DFT results

When an O atom (bonded to 1 In, 1 Ga and 1 Zn; 3.43 Å from the defect) at an O vacancy (charge 0; the missing O was bonded to 3 In; nearest metals In at 1.7 Å, In at 1.8 Å, In at 2.1 Å, Zn at 3.1 Å and In at 3.2 Å) in amorphous InGaZnO₄ (a-InGaZnO₄) is calculated with LAK on r2SCAN geometries (remark: such values missed their lab check; a learned potential made the glass), the ¹⁷O quadrupole coupling C_Q (eQV_zz/h) is 4.44 MHz.
When an O atom (neighbours Ga at 1.86 Å (which has 4 O), In at 2.06 Å (6 O), In at 2.17 Å (6 O); 3.73 Å from the defect) at an O vacancy holding one H (charge -1; as H on metal; the missing O was bonded to 3 In and 1 Ga; nearest metals In at 1.6 Å, In at 1.7 Å, In at 2.5 Å, In at 3.3 Å and In at 3.4 Å) in a-InGaZnO (In:Ga:Zn = 4:1:1) is calculated with LAK on r2SCAN geometries (remark: such values missed their lab check; a learned potential made the glass; it may ionize in a larger cell; metals trap two of the electrons, and in HSE06 such forms are almost never as stable as charge +1), the ¹⁷O quadrupole coupling C_Q (eQV_zz/h) is 4.15 MHz and the quadrupolar asymmetry parameter ηQ is 0.30.
We ran LAK on r2SCAN geometries on an O atom (bonded to 2 In and 1 Ga; 3.78 Å from the defect) at an O vacancy holding two H (charge 0; as two H on metals; the missing O was bonded to 2 In and 2 Ga; nearest metals Ga at 2.1 Å, In at 2.1 Å, Ga at 2.2 Å, In at 2.5 Å and Ga at 3.3 Å) in amorphous indium gallium oxide with an atomic In:Ga ratio of 3:1 (remark: such values missed their lab check; a learned potential made the glass) and found that its ¹⁷O quadrupole coupling C_Q (eQV_zz/h) is 4.80 MHz.
When an O atom (bonded to 4 In; 2.99 Å from the defect) (the lower in coupling of 2 such) at interstitial H (charge -1; as H on metal; nearest metals In at 2.0 Å, In at 2.0 Å, In at 2.8 Å, In at 2.9 Å and In at 3.0 Å) in a-InGaZnO (In:Ga:Zn = 3:1:1) is calculated with HSE06 on r2SCAN geometries (remark: such values missed their lab check; a learned potential made the glass; usually not the lowest form at this charge; includes a lasting rearrangement of the glass), the ¹⁷O quadrupole coupling C_Q (eQV_zz/h) is 0.96 MHz.
When an O atom (bonded to 3 Ga and 1 Zn; 3.44 Å from the defect) at an O vacancy holding two H (charge +2; as one H on metal and a hydroxyl; the missing O was bonded to 2 Ga and 1 Zn; nearest metals Ga at 1.7 Å, Zn at 1.9 Å, Ga at 2.5 Å, Ga at 3.1 Å and In at 3.5 Å) in amorphous In-Ga-Zn oxide (In:Ga:Zn = 1:3:2) is calculated with LAK on r2SCAN geometries (remark: such values missed their lab check; a learned potential made the glass), the ¹⁷O quadrupole coupling C_Q (eQV_zz/h) is -1.42 MHz.
We ran LAK on r2SCAN geometries on an O atom (bonded to 1 In and 3 Zn; 3.38 Å from the defect) at interstitial H (charge -1; as a hydroxyl; nearest metals Zn at 2.5 Å, Zn at 2.5 Å, Zn at 2.6 Å, In at 2.6 Å and In at 2.6 Å) in amorphous In-Zn oxide (In:Zn = 1:1) (remark: such values missed their lab check; a learned potential made the glass; metals trap two of the electrons, and in HSE06 such forms are almost never as stable as charge +1) and found that its ¹⁷O quadrupole coupling C_Q (eQV_zz/h) is 1.81 MHz.
When an O atom (bonded to 1 In and 2 Zn; to 1 In and 3 Zn without the defect; 2.32 Å from the defect) at an O vacancy (charge +2; the missing O was bonded to 2 In, 1 Ga and 1 Zn; nearest metals Zn at 1.8 Å, Ga at 2.5 Å, In at 2.6 Å, In at 2.7 Å and Zn at 3.5 Å) in amorphous In-Ga-Zn oxide (In:Ga:Zn = 4:2:3) is calculated with HSE06 on r2SCAN geometries (remark: such values missed their lab check; a learned potential made the glass; the structure isn't a minimum in HSE06), the ¹⁷O quadrupole coupling C_Q (eQV_zz/h) is 4.53 MHz.
When an O atom (bonded to 3 In and 1 Ga; to 2 In and 1 Ga without the defect; 3.18 Å from the defect) at interstitial H (charge -1; as H on metal; nearest metals Ga at 1.6 Å, In at 2.7 Å, Zn at 2.8 Å, In at 3.1 Å and Ga at 3.5 Å) in a-InGaZnO (In:Ga:Zn = 2:2:1) is calculated with LAK on r2SCAN geometries (remark: such values missed their lab check; a learned potential made the glass; usually not the lowest form at this charge; includes a lasting rearrangement of the glass), the ¹⁷O quadrupole coupling C_Q (eQV_zz/h) is 3.42 MHz.
When an O atom (bonded to 3 In and 1 Zn; 2.27 Å from the defect) at interstitial H (charge +1; as a hydroxyl; nearest metals Zn at 2.4 Å, Zn at 2.4 Å, Zn at 2.4 Å, In at 2.5 Å and In at 2.7 Å) in amorphous indium zinc oxide with an atomic In:Zn ratio of 1:3 is calculated with LAK on r2SCAN geometries (remark: such values missed their lab check; a learned potential made the glass), the ¹⁷O quadrupole coupling C_Q (eQV_zz/h) is 1.90 MHz.
When an O atom (bonded to 2 In and 2 Ga at 2.00 to 2.17 Å) in amorphous indium gallium oxide with an atomic In:Ga ratio of 2:1 (quenched sample no. 2, free of defects) is calculated with HSE06 on r2SCAN geometries (remark: such values missed their lab check; a learned potential made the glass), the ¹⁷O quadrupole coupling C_Q (eQV_zz/h) is 2.63 MHz.
When an O atom (neighbours Ga at 1.86 Å (which has 4 O), Zn at 1.94 Å (4 O), In at 2.21 Å (5 O); 2.61 Å from the defect) at an O vacancy (charge +2; the missing O was bonded to 2 In and 2 Zn; nearest metals Zn at 2.4 Å, In at 2.4 Å, In at 2.4 Å, Zn at 2.9 Å and Zn at 3.4 Å) in a-InGaZnO (In:Ga:Zn = 1:1:4) is calculated with DFT (r2SCAN) (remark: such values missed their lab check; a learned potential made the glass), the ¹⁷O quadrupole coupling C_Q (eQV_zz/h) is 4.68 MHz and the quadrupolar asymmetry parameter ηQ is 0.32.
When an O atom (bonded to 1 In and 3 Zn; 3.14 Å from the defect) at interstitial H (charge -1; as H on metal; nearest metals In at 1.8 Å, Zn at 2.2 Å, Zn at 2.5 Å, Zn at 3.2 Å and In at 3.3 Å) in amorphous In-Ga-Zn oxide (In:Ga:Zn = 5:1:6) is calculated with DFT (r2SCAN) (remark: such values missed their lab check; a learned potential made the glass; usually not the lowest form at this charge), the ¹⁷O quadrupole coupling C_Q (eQV_zz/h) is 3.50 MHz and the quadrupolar asymmetry parameter ηQ is 0.15.